DFT results

formula  symmetry  case  theory  remark  result
a-InGaZnO$_{4}$ (6.9 OH/nm²)  -  F atom (in F6Mo; bonded to Mo, and to In of the surface; one of 2 alike) of reacted MoF6 (turned into F6MoO (with O from the slab, on In and Zn)), coverage 0.86 × 10¹⁴ cm⁻²  r²SCAN+rVV10  one small patch, and a learned potential made the glass; the surface is metastable, as it has a lower form; other products may be lower  d(F–Mo) 2.07 angstrom; length of the F-In bond to the substrate 2.31 angstrom; vertical offset Δz from the highest non-H atom of the pre-adsorption surface -0.3 angstrom
alpha-gallium oxide  R$\bar{3}$c, no. 167  point defect P$_{\mathrm{Ga}}$, BTE-RTA at 300 K, neutral defect density of 1e20 cm^-3  HSE06 (partly with r²SCAN force constants) + T-matrix and Boltzmann transport  the same calculation in r2SCAN missed its lab check  upper cutoff frequency for 50% of the cumulative phonon thermal conductivity 2.4 THz; phonon mean free path at 50% cumulative thermal conductivity 57 nm
HfCl4 adsorbed on Ge(100)-(2×1), with one SH and one H on each dimer, and every SH on the same side of the row  -  coverage 0.78 per nm², intact  r²SCAN+rVV10  -  deformation energy of the substrate 0.19 eV; adsorbate distortion energy 0.53 eV; E$_{int}$ between the deformed adsorbate and surface -1.64 eV; ΔE$_{c}$,nl on adsorption (nonlocal dispersion term) -0.42 eV; ΔE$_{ZPE}$ on adsorption 0.01 eV; highest harmonic wavenumber of the adsorbate 370 cm-1
NiCuSb2  P-3m1  -  r²SCAN + Boltzmann transport with electron-phonon scattering  this method missed its lab check on Hall coefficients for a constant mean free path; may not be converged  low-field Hall coefficient R$_{0}$ for H ∥ a at T = 295 K -0.038 ×10⁻¹⁰ m³/C; weak-field ordinary Hall constant at 295 K for a c-axis field (positive if hole-like) -0.199 ×10⁻¹⁰ m³/C; orientationally averaged weak-field ordinary Hall coefficient at 295 K -0.092 ×10⁻¹⁰ m³/C; lattice-scattering-limited Hall mobility at 295 K based on averages over directions 1.0 cm² V⁻¹ s⁻¹
cyclo[CH(SiH$_{3}$)CHCHCHCH](ads) → Cp(ads) + SiH$_{3}$(ads) on the mixed Ru/Si-terminated (110) surface of CsCl-structured RuSi  -  -  optB88-vdW//rev-vdW-DF2  not checked against measurements  ΔE of reaction with adsorbates at infinite separation 0.15 eV
the gas-phase dissociative electron attachment e⁻ + NEt → CH3CHN⁻ + H  -  parent molecule: ethylnitrene  PBE0-D3(BJ)//ωB97X-D3(BJ)  not checked against measurements  thermochemical threshold E$_{th}$(0 K) 0.82 eV
TaSi2  P6222  Fe on Ta's site at the stacking fault on (0001), with a shift of 1/6[2-1-10]  r2SCAN  not checked against measurements  segregation energy at the site closest to the fault plane (negative = bound) 0.324 eV; ΔE$_{seg}$ (most favorable site near the fault, negative = segregation favored) -0.103 eV; Δγ per 1% of sites (dilute random solution estimate) -0.3 mJ/m²
loss of one N atom from adsorbed NH$_{2}$N to the Ru(0001) surface, leaving NH$_{2}$* and N*  -  -  optB88-vdW//rev-vdW-DF2  not checked against measurements  ΔE of reaction with adsorbates at infinite separation -1.62 eV
gas-phase reaction Al(N(CH3)2)2(EtCp) → Al(cyclo[C(CHCH3)CHCHCHCH])(N(CH3)2) + HN(CH3)2  -  -  r²SCAN+rVV10//PBE0-D3(BJ)  not checked against measurements  ΔH_298K of reaction 231.8 kJ mol⁻¹
Ni5Ga3  Cmmm  with the a axis shorter than b  r²SCAN+SOC  not checked against measurements  A$_{FS}$ (sum of spin-up and spin-down) 23.4 Å⁻²; mean Fermi velocity v$_{F}$ 4.37 ×10⁵ m/s; DOS at E$_{F}$ 0.472 states/(eV atom)
amorphous In-Ga-Zn oxide (In:Ga:Zn = 2:1:1)  -  O atom (bonded to 1 Ga and 3 Zn; 3.33 Å from the defect) at an O vacancy holding two H (charge +2; as one H on metal and a hydroxyl; the missing O was bonded to 2 Ga and 1 Zn; nearest metals Ga at 1.8 Å, Ga at 1.9 Å, Zn at 2.1 Å, Ga at 2.5 Å and Ga at 3.7 Å)  HSE06 on r²SCAN geometries  such values missed their lab check; a learned potential made the glass  ¹⁷O quadrupolar coupling constant C_Q 2.68 MHz
reaction Mo(CH2CHCH2)Cp(CO)2* → Mo(CH2CHCH2)(CO)2* + (Cp)* on Mo(110) precovered with 1.7 (Cp) per nm²  -  surface cell area 1.75 nm²  harmonic transition-state theory on rev-vdW-DF2  this method missed its lab check on clean surfaces' barriers; a lower path may have been missed; only an estimate, as no saddle converged; may be too fast, as any rise to the separated fragments isn't counted; DFT didn't follow the whole path  log10 of the probability of reaction per impinging gas molecule at 300 °C, provided the layer does not block it 0.0
Os$_{2}$B$_{3}$  P6$_{3}$/mmc, no. 194  geometry optimized at the r²SCAN level  r²SCAN + Boltzmann transport with a constant mean free path  this method missed its lab check  low-field Hall coefficient R$_{0}$ for H ∥ a at T = 295 K 5.71 ×10⁻¹⁰ m³/C; weak-field ordinary Hall constant at 295 K for a c-axis field (positive if hole-like) -2.13 ×10⁻¹⁰ m³/C; orientationally averaged weak-field ordinary Hall coefficient at 295 K 3.10 ×10⁻¹⁰ m³/C
model SiOCH: methylated a-SiO$_{2}$, 2.8 Si-CH$_{3}$ nm⁻², 1.4 OH nm⁻²  -  reaction O-H* + Ir(acac)3 → O-Ir(acac)2* + Hacac (Ir(acac)3 = tris(acetylacetonato)iridium) at a full inhibitor layer of (dimethylamino)trimethylsilane (bound by SiMe3(NMe2) + H* → SiC3H9* + C2H7N; 0.7 per nm²), 1.45 nm² supercell  r²SCAN+rVV10  not checked against measurements; one patch of a glass that a learned potential made; the slab may have a lower form  transition-state energy referenced to the reactants at infinite separation 1.46 eV; reaction energy from the separated reactants to the adsorbed products 0.63 eV; ΔE$_{rxn}$ (separated reactants → separated products) 2.38 eV
aqueous ligand substitution [TaF$_{2}$(OH)$_{4}$]⁻ + HF → [TaOF$_{3}$(OH)(H$_{2}$O)]⁻ + H$_{2}$O  -  -  PBE0-D3(BJ)/SMD//B3LYP-D4 with no outer waters  not checked against measurements, and ωB97M-V/SMD's mean absolute error on binding constants is 8.1 log units  log10(K$_{eq}$) at T = 25 °C 10.0
ferroelectric LiNbO3  R3c  Y on Li's site  HSE06  the host's gap is unsure  (2+/+) CTL above the VBM 4.54 eV; (2+/+) CTL below the CBM 0.69 eV
CH$_{4}$ adsorbed on the W(110) surface  -  -  r²SCAN+rVV10//rev-vdW-DF2  the same calculation in rev-vdW-DF2 missed its lab check on binding energies  harmonic Gibbs free energy of adsorption at 10 Pa and 200 °C 0.62 eV; harmonic Gibbs free energy of adsorption at 10 Pa and 300 °C 0.77 eV; harmonic Gibbs free energy of adsorption at 10 Pa and 400 °C 0.91 eV
rutile germanium dioxide  P4$_{2}$/mnm, no. 136  point defect Cu$_{\mathrm{Ge}}$, most favourable atomic arrangement for each defect charge  HSE06  not checked against measurements  (−/2−) CTL above the VBM 2.52 eV; linear pressure coefficient of ε(-1/-2) − E$_{VBM}$ 39 meV/GPa; d(E$_{C}$ − E$_{T}$)/dp, -1/-2 level 14 meV/GPa
monoclinic HfO2  P21/c  Sc on Hf's site  HSE06  less sure for a partly filled d or f shell; a charge may not be stable; the host's gap may be too narrow; not checked against measurements  (2+/+) CTL above the VBM 0.28 eV; (2+/+) CTL below the CBM 5.40 eV
LiPdGa$_{2}$  Fm$\bar{3}$m, no. 225  geometry optimized at the r²SCAN level  PBEsol + Boltzmann transport with a constant mean free path  the same calculation in r2SCAN missed its lab check  low-field ordinary Hall constant at 295 K (positive if hole-like) 0.803 ×10⁻¹⁰ m³/C
isolated neutral Zn–Tl diatomic system  -  lowest-energy state found, zero impact parameter, as a function of c.m. collision energy  scalar-relativistic PBE0  not checked against measurements  r$_{min}$ at 300 eV 0.915 angstrom; r$_{min}$ at 1000 eV 0.675 angstrom; r$_{min}$ at 3000 eV 0.4974 angstrom
third transition state in the aqueous cleavage of the Si-N bond of Si(NH2)2(OH)-NHSiH3 (a cluster model of silicon nitride) by HF2⁻ with NH4⁺  -  3 further explicit waters, etchant at 1 mol/L, its parts already together, associative path; at this point: Si-F forms  ωB97M-V/SMD//B3LYP-D4  -  Wiberg bond index (WBI) for the Si-N bond to the departing group 0.77; IAO-derived charge of the silicon center 1.83 e; IAO charge on the leaving N -1.16 e; WBI of the forming Si–F bond 0.12
SiH$_{2}$(a) → SiH(a) + H(a) on CoSi(100)-Co/Si  -  -  RPBE//rev-vdW-DF2  the top lies below the separated reactants or products  E$_{a}$ from the adsorbed reactant 0.21 eV
gas-phase reaction WCl5(SMe2) → WCl5 + Me2S  -  -  ωB97M(2)//PBE0-D3(BJ)  this method missed its lab check; spin-orbit coupling is treated only roughly  BDE at 298 K 99.2 kJ mol⁻¹
the reaction RhCp(CO)2(g) + 17/6 H2(g) → Rh(s) + 2/3 CpH(g) + 2 CO(g) + 5/3 CH4(g)  -  -  rev-vdW-DF2  this method missed its lab check, putting depositions too far uphill  electronic energy change of the reaction, ΔE -0.65 eV; free energy of reaction, ΔG$_{r}$, at 200 °C and a partial pressure of 1 bar for each gas -0.87 eV; free energy of reaction, ΔG$_{r}$, at 300 °C and a partial pressure of 1 bar for each gas -0.98 eV; free energy of reaction, ΔG$_{r}$, at 400 °C and a partial pressure of 1 bar for each gas -1.07 eV
gaseous MoOCl(OEt)  -  name: chloro(ethoxo)oxomolybdenum  ωB97M-V//ωB97X-D3(BJ)  -  spin multiplicity of the lowest electronic state 3
gas-phase ion-pair formation e⁻ + Ir(CO)(PMe3) → Ir(PMe3)⁻ + CO⁺ + e⁻  -  -  r²SCAN-D4//ωB97X-D3(BJ)  not checked against measurements; includes a large, rough spin-orbit shift; a ground state's spin is unsure  thermochemical threshold E$_{th}$(0 K) 16.24 eV
Hf/graphene (single adatom)  -  -  PBEsol  the same calculation in r2SCAN+rVV10 missed its lab check on metal adatoms; functionals disagree on its spin  E$_{b}$ of the adatom relative to the free atom (negative = bound) -1.957 eV
aqueous conversion of [TiF(OH)4]⁻ (trigonal bipyramidal, singlet) to [TiOF(OH)2]⁻ (tetrahedral, singlet)  -  stoichiometry completed with H₂O(l)  r²SCAN-D4/SMD//B3LYP-D4 with no outer waters  not checked against measurements  standard free energy change ΔG° at 25 °C -6.3 kJ mol⁻¹
non-crystalline In-Zn oxide of metal composition In:Zn = 1:1  -  In atom (bonded to 5 O; 2.85 Å from the defect) at interstitial H (charge +1; as a hydroxyl; nearest metals In at 2.6 Å, In at 2.6 Å, In at 2.7 Å, In at 2.8 Å and In at 2.8 Å)  LAK on r²SCAN geometries  such values missed their lab check, which had only other elements; a learned potential made the glass; includes a lasting rearrangement of the glass  QCC C_Q for In-115 -282 MHz
IrH(CO)$_{4}$ + HCl → IrCl(CO)$_{4}$ + H$_{2}$ (gas-phase protonolysis)  -  -  r²SCAN-D4 on a saddle from the learned potential OrbMol-v2  not checked against measurements; DFT didn't confirm this saddle  relative electronic energy ΔE of the singlet TS (separated reactants as zero) 156.1 kJ mol⁻¹
zinc oxide  -  v$_{\mathrm{Zn}}$–F$_{\mathrm{O}}$ pair, charge 0, spin 1/2, about C1 symmetry, nucleus: Zn with 4 O at 1.94 to 2.00 Å, 2.0 Å from the atom with the most spin, the higher in isotropic coupling's size of 2 such  r²SCAN on HSE06 geometries  -  quadrupole coupling constant of ⁶⁷Zn 12.5 MHz; spin density integrated over the atom's Voronoi cell 0.011 electrons